First-principles data

When V2O2(OH)3 [Cm] is calculated with r2SCAN+U+rVV10, the magnetisation is 0.00 T and the lead of parallel spins over the best other order is -6 meV per magnetic atom. When double perovskite Ca2FeOsO6 [#14] is calculated with r2SCAN, the magnetisation is 0.21 T.